[r2SCAN meta-GGA] Mo (space group Im-3m), Al-S pair (Al on Mo's site and S on Mo's site), 108-site supercell, 3.07 Å apart, on lattice sites 3.15 Å apart, sharing 4 host neighbours: change in relaxation volume upon pair formation = 0.0 Å^3, maximum host-atom displacement = 0.06 Å, q_Bader(Al) = 1.04 e, d_min(Al-Mo) = 2.72 Å, off-center displacement of Al = 0.08 Å, q_Bader(S) = -1.05 e
[r2SCAN meta-GGA] elemental ruthenium (Ru) (space group P63/mmc, hexagonal), Ti_Ru + O_i defect complex, supercell: 96 sites, separation: 1.83 Å, shared host neighbors: none, Ru neighbors of O: 3: change in relaxation volume upon pair formation = -1.0 Å^3, maximum host-atom displacement = 0.21 Å, q_Bader(Ti) = 1.50 e, d_min(Ti-Ru) = 2.45 Å, off-center displacement of Ti = 0.37 Å, q_Bader(O) = -1.03 e